At the PBEsol ΔSCF on r²SCAN+rVV10 geometries level, a surface Hf atom (bonded to 4 O and 2 F, and to N of the adsorbate; 1.0 Å below the adsorbate-free surface's top heavy atom) beside intact adsorbed N2H4 on fluorinated monoclinic HfO2(001), with 7.6 bridging F per nm² (coverage 0.95 per nm²) (remark: its lab check passed, but had no case like this; one of several forms of this termination; the surface is metastable, as it has a lower form; its calibration, in a metal, may not carry over; less sure for a transition metal in a compound) shows a Hf 4f7/2 binding energy (referenced to the vacuum level of the adsorbate-free surface, calibrated to one measured line) of 22.27 eV.